Computed values

## alpha-cristobalite SiO2 in P4_12_12
PET-OMat-S (machine-learned potential) results
structural energy difference relative to the C2221 form: 0.27 meV per atom